First-principles data

AlAs₃Ga₂ in #156 (+2.4% biaxial strain in the (0001) plane, other dimensions held) was studied in GW (G0W0@PBE), where its theoretical band gap equals 0.69 eV. Within r2SCAN+D3(BJ), CdCl₂ (cadmium chloride) in #166 (+3% shear strain between [1-100] and [0001]) is found to have an E_strained − E_unstrained of 0.499 meV atom⁻¹ and a shear stress of 0.199 GPa. Within PET-MAD-S 1.6 (machine-learned potential), Ba₃CdF₈ in #221 is found to have a lowest ω_opt(Γ) (< 0 if imaginary) of -77.13 1/cm. CdZnO2 in P3m1 (+3% biaxial strain in the (0001) plane) was studied in DFT-PBE, where its lattice strain perpendicular to the (0001) planes equals -2.942 %. Within DFT-PBEsol, Al₇N₈Sc in #8 (+3% shear strain between [100] and [001]) is found to have an average nearest-neighbour interatomic distance of 1.897 Å, a minimum first-shell coordination distance d_min of Sc of 2.037 Å and a largest Sc–ligand distance in the first coordination shell of 2.065 Å. Within PBE+D3(BJ), NbO₄Ta in #8 is found to have a mean Ta-site bond distance (CN = 6) of 2.067 Å. Within DFT-PBEsol, Cu₂HfS₄Zn in #82 (+2% uniaxial strain along [110], other dimensions held) is found to have an electron band mass of 0.57 mₑ. InN₅Sc₄ in #166 was studied in DFT-PBE, where its volume per atom equals 11.8 Å3/atom.